DFT (PBEsol) gives Bi4Ga4CdSe (space group R3m, No. 160) an E_f of -0.06 eV atom⁻¹.